Simulation summary

SCAN predicts that Pb3Ge5 (Amm2) has a N(E) within ~0.2 eV of E_F of 0.180 states/eV per atom.
r2SCAN gives orthorhombic ZnSiN2 (Pna21) a calculated E_gap of 3.87 eV.